According to optB88-vdW//rev-vdW-DF2, CHCHCHCHC adsorbed on Si/Ti-terminated C54-TiSi2(131) (axes a < b < c) (remark: the same calculation in rev-vdW-DF2 missed its lab check) has a formation energy referenced to gas-phase CH4 and H2 of 4.65 eV. According to optB88-vdW//rev-vdW-DF2, N atom adsorbed on Rh(111) at a CH2CHCH2 precoverage of 3.0 nm⁻² (supercell area of 1.01 nm²) (remark: the same calculation in rev-vdW-DF2 missed its lab check on clean surfaces) has a formation energy referenced to gas-phase NH3 and H2 of 0.40 eV and a change in adsorption energy relative to the clean surface (positive = weaker binding) of 0.04 eV.